With DFT-r2SCAN, we obtain for Hf4AlGe7 [I-4m2] a mean interband ε2 from 800 to 2500 nm of 37.

With DFT-r2SCAN, we obtain for Mg4AlB10 [P6/mmm] a mean interband ε2 from 800 to 2500 nm of 6.0.

Calculations on orthorhombic Cu$_2$AsTeSe$_2$ [Cmc2$_1$, no. 36] with DFT-r2SCAN yield a mean interband ε2 from 800 to 2500 nm of 9.7.

Calculations on LaNiAs [P63/mmc] with DFT-r2SCAN yield a mean interband ε2 from 800 to 2500 nm of 16.

With DFT-r2SCAN, we obtain for hexagonal CaScPd$_2$As$_2$ [P6$_3$/mmc, no. 194] a mean interband ε2 from 800 to 2500 nm of 8.9.

Calculations on ScZnGaAl [Pmmm] with DFT-r2SCAN yield a mean interband ε2 from 800 to 2500 nm of 20.

Calculations on tetragonal Ca$_2$SnAs$_2$ [P4/mbm, no. 127] with r2SCAN+rVV10 yield a mean interband ε2 from 800 to 2500 nm of 28.

With DFT-r2SCAN, we obtain for tetragonal ZrRhAuZn [I-4m2, no. 119] a mean interband ε2 from 800 to 2500 nm of 34.